The reaction HI(g) → I(surface) + 1/2 H2(g) on I adsorbed on clean Ge(100)-p(2×2) with tilted dimers, 1.6 atoms/nm² (lateral cell area of 1.28 nm²) was studied in HSE06//r2SCAN+rVV10 (remark: r2SCAN+rVV10 missed its lab check on metals), where its mean energy change of the reaction on going from zero to this coverage equals -1.40 eV.

The reaction 1/2 I2(g) → I(surface) on clean (2×2) adatom-reconstructed Si(111) surface, with rest atoms, after uptake of 11.7 I atoms/nm² (lateral cell area of 1.53 nm²) was studied in RPBE//r2SCAN+rVV10 (remark: r2SCAN+rVV10 missed its lab check on metals; a rebuilt layer, which a real surface needn't reach), where its mean energy change of the reaction on going from zero to this coverage equals -0.70 eV and its average ΔE of reaction over the coverage range from 10.4 per nm² to the present coverage equals -0.04 eV.